Computed values

Ga3SbSeS2 [Cm] / r2SCAN+rVV10 / net moment: 0.0 μB per atom